DFT results

When a Zn atom (neighbours O at 1.97, 2.07, 2.08 and 2.22 Å; H at 1.65 Å; nearest metal Zn at 2.97 Å; 1.65 Å from the defect) at interstitial H (charge -1; as H on metal; nearest metals Zn at 1.7 Å, Zn at 1.8 Å, Ga at 3.0 Å, Ga at 3.1 Å and Ga at 3.1 Å) in amorphous Ga-Zn mixed oxide with a molar Ga-to-Zn ratio of 1:1 is calculated with LAK ΔSCF on r²SCAN geometries (remark: not checked against measurements; a learned potential made the glass; usually not the lowest form at this charge; without the cell's charged background, about 0.2 eV higher per unit of positive charge), the Zn 2p core-level shift (CLS) from the mean Zn binding energy in the pristine film is -0.57 eV.
When a Zn atom (neighbours O at 1.93, 2.00 and 2.07 Å; H at 1.62 Å; nearest metal Zn at 2.57 Å; 1.62 Å from the defect) at an O vacancy holding one H (charge +1; as H on metal; the missing O was bonded to 4 Zn; nearest metals Zn at 1.9 Å, Zn at 2.0 Å, Zn at 2.1 Å, Zn at 3.1 Å and Zn at 3.1 Å) in amorphous In-Zn mixed oxide with a molar In-to-Zn ratio of 1:5 is calculated with r²SCAN ΔSCF (remark: not checked against measurements; a learned potential made the glass; without the cell's charged background, about 0.2 eV higher per unit of positive charge), the Zn 2p core-level shift (CLS) from the mean Zn binding energy in the pristine film is 0.47 eV.